With DFT-PBE, we obtain for AlB2-type TaB2 [P6/mmm] an in-plane ρ0 × λ (⊥ c) of 5.892 10⁻¹⁶ Ω m² and a product of resistivity and electron mean free path along the c direction of 5.630 10⁻¹⁶ Ω m².
With DFT (LDA), we obtain for TiNbC2 [P4/mmm] an in-plane ρ0 × λ (⊥ c) of 9.650 10⁻¹⁶ Ω m² and a product of resistivity and electron mean free path along the c direction of 9.305 10⁻¹⁶ Ω m².
Calculations on TiNbB [P3m1] with DFT-PBEsol yield an in-plane ρ0 × λ (⊥ c) of 10.19 10⁻¹⁶ Ω m², a product of resistivity and electron mean free path along the c direction of 24.51 10⁻¹⁶ Ω m², a ν_VRH of 0.302, a polycrystalline longitudinal elastic wave velocity vl of 6.259 km s⁻¹, a polycrystalline transverse sound velocity of 3.334 km s⁻¹ and a Debye temperature ΘD from the average sound velocity of 459.7 K.
Calculations on NiAs-type IrSn ((0001)-plane biaxial strain: -0.8%) with DFT-PBEsol yield an in-plane ρ0 × λ (⊥ c) of 9.663 10⁻¹⁶ Ω m², a product of resistivity and electron mean free path along the c direction of 14.39 10⁻¹⁶ Ω m², a strain energy of 1.924 meV atom⁻¹ and a ⟨σ∥⟩ (tension positive) of -2.038 GPa.
Calculations on YSi2 [I4/mmm] with DFT-r2SCAN yield an in-plane ρ0 × λ (⊥ c) of 17.14 10⁻¹⁶ Ω m² and a product of resistivity and electron mean free path along the c direction of 12.76 10⁻¹⁶ Ω m².
Calculations on α-Zr (at a pressure of 4 GPa) with DFT-PBEsol yield an in-plane ρ0 × λ (⊥ c) of 13.65 10⁻¹⁶ Ω m² and a product of resistivity and electron mean free path along the c direction of 8.863 10⁻¹⁶ Ω m².
Calculations on fcc Pd ((001)-plane biaxial strain: +1.5%) with DFT-r2SCAN yield an in-plane ρ0 × λ (⊥ c) of 4.372 10⁻¹⁶ Ω m², a product of resistivity and electron mean free path along the c direction of 4.453 10⁻¹⁶ Ω m², a strain energy of 2.214 meV atom⁻¹ and a ⟨σ∥⟩ (tension positive) of 1.361 GPa.
Calculations on hcp Li [P63/mmc] (+3% uniaxial strain along [0001], other dimensions held) with DFT-PBE yield an in-plane ρ0 × λ (⊥ c) of 9.303 10⁻¹⁶ Ω m² and a product of resistivity and electron mean free path along the c direction of 10.79 10⁻¹⁶ Ω m².
With DFT-r2SCAN, we obtain for Cu [Fm-3m] ((001)-plane biaxial strain: -2.25%, cell clamped out of plane) an in-plane ρ0 × λ (⊥ c) of 6.376 10⁻¹⁶ Ω m², a product of resistivity and electron mean free path along the c direction of 6.313 10⁻¹⁶ Ω m², a strain energy of 13.51 meV atom⁻¹ and a ⟨σ∥⟩ (tension positive) of -8.960 GPa.
With DFT-PBEsol, we obtain for Ti2RhCu [P4mm] an in-plane ρ0 × λ (⊥ c) of 11.26 10⁻¹⁶ Ω m², a product of resistivity and electron mean free path along the c direction of 12.79 10⁻¹⁶ Ω m², a ν_VRH of 0.329, a polycrystalline longitudinal elastic wave velocity vl of 5.720 km s⁻¹, a polycrystalline transverse sound velocity of 2.887 km s⁻¹ and a Debye temperature ΘD from the average sound velocity of 398.2 K.
With DFT-PBEsol, we obtain for RuRhAl2 [P4/mmm] (1/1 SL) an in-plane ρ0 × λ (⊥ c) of 10.09 10⁻¹⁶ Ω m², a product of resistivity and electron mean free path along the c direction of 11.52 10⁻¹⁶ Ω m², a ν_VRH of 0.266, a polycrystalline longitudinal elastic wave velocity vl of 6.793 km s⁻¹, a polycrystalline transverse sound velocity of 3.838 km s⁻¹ and a Debye temperature ΘD from the average sound velocity of 538.6 K.
Calculations on L12 YPt3 ((001)-plane biaxial strain: -1%) with DFT-r2SCAN yield an in-plane ρ0 × λ (⊥ c) of 10.80 10⁻¹⁶ Ω m², a product of resistivity and electron mean free path along the c direction of 10.88 10⁻¹⁶ Ω m², a strain energy of 2.924 meV atom⁻¹ and a ⟨σ∥⟩ (tension positive) of -2.768 GPa.
Calculations on PtAu [P4/mmm] with DFT-PBE yield an in-plane ρ0 × λ (⊥ c) of 6.816 10⁻¹⁶ Ω m², a product of resistivity and electron mean free path along the c direction of 8.842 10⁻¹⁶ Ω m², a G_Hill of 35.10 GPa, a Young's modulus (Voigt–Reuss–Hill average) of 99.29 GPa, an elastic stiffness constant C11 of 269.9 GPa and an elastic stiffness constant C12 of 146.7 GPa.
With DFT-PBEsol, we obtain for NbC [P-6m2] (cell parameters taken from MoC) an in-plane ρ0 × λ (⊥ c) of 6.453 10⁻¹⁶ Ω m² and a product of resistivity and electron mean free path along the c direction of 6.641 10⁻¹⁶ Ω m².
Calculations on LuAu2 [I4/mmm] with DFT-r2SCAN yield an in-plane ρ0 × λ (⊥ c) of 16.62 10⁻¹⁶ Ω m² and a product of resistivity and electron mean free path along the c direction of 13.96 10⁻¹⁶ Ω m².
With DFT-PBEsol, we obtain for ordered Hf0.5Zr0.5N [P4/mmm] (cell parameters taken from HfZrC2) an in-plane ρ0 × λ (⊥ c) of 6.834 10⁻¹⁶ Ω m² and a product of resistivity and electron mean free path along the c direction of 6.785 10⁻¹⁶ Ω m².
Calculations on B11 ZrAg (at a pressure of 9 GPa) with DFT-PBEsol yield an in-plane ρ0 × λ (⊥ c) of 11.01 10⁻¹⁶ Ω m² and a product of resistivity and electron mean free path along the c direction of 14.67 10⁻¹⁶ Ω m².
With DFT-PBEsol, we obtain for HfNb2CN2 [P-3m1] an in-plane ρ0 × λ (⊥ c) of 7.193 10⁻¹⁶ Ω m², a product of resistivity and electron mean free path along the c direction of 8.385 10⁻¹⁶ Ω m², a ν_VRH of 0.255, a polycrystalline longitudinal elastic wave velocity vl of 7.231 km s⁻¹, a polycrystalline transverse sound velocity of 4.150 km s⁻¹ and a Debye temperature ΘD from the average sound velocity of 616.7 K.
With DFT-r2SCAN, we obtain for VAl2 [P6/mmm] an in-plane ρ0 × λ (⊥ c) of 12.18 10⁻¹⁶ Ω m² and a product of resistivity and electron mean free path along the c direction of 10.16 10⁻¹⁶ Ω m².
With DFT-PBEsol, we obtain for AuIn2 [Fm-3m] (+1% [001] uniaxial strain) an in-plane ρ0 × λ (⊥ c) of 11.35 10⁻¹⁶ Ω m², a product of resistivity and electron mean free path along the c direction of 10.94 10⁻¹⁶ Ω m², a strain energy of 0.018 meV atom⁻¹ and a uniaxial stress (tension positive) of 0.269 GPa.
Calculations on rock-salt TaC (+2.4% [001] uniaxial strain) with DFT-PBEsol yield an in-plane ρ0 × λ (⊥ c) of 7.015 10⁻¹⁶ Ω m², a product of resistivity and electron mean free path along the c direction of 7.199 10⁻¹⁶ Ω m², a strain energy of 11.87 meV atom⁻¹ and a uniaxial stress (tension positive) of 14.95 GPa.
With DFT-PBEsol, we obtain for hexagonal PtSn ((0001)-plane biaxial strain: -1.2%) an in-plane ρ0 × λ (⊥ c) of 8.499 10⁻¹⁶ Ω m², a product of resistivity and electron mean free path along the c direction of 15.93 10⁻¹⁶ Ω m², a strain energy of 4.858 meV atom⁻¹ and a ⟨σ∥⟩ (tension positive) of -3.365 GPa.
With DFT-r2SCAN, we obtain for NbAl2 [P6/mmm] an in-plane ρ0 × λ (⊥ c) of 12.17 10⁻¹⁶ Ω m² and a product of resistivity and electron mean free path along the c direction of 10.06 10⁻¹⁶ Ω m².
Calculations on body-centered tetragonal In ((001)-plane biaxial strain: +0.5%) with DFT-PBEsol yield an in-plane ρ0 × λ (⊥ c) of 6.726 10⁻¹⁶ Ω m², a product of resistivity and electron mean free path along the c direction of 7.478 10⁻¹⁶ Ω m², a strain energy of -0.021 meV atom⁻¹ and a ⟨σ∥⟩ (tension positive) of 0.185 GPa.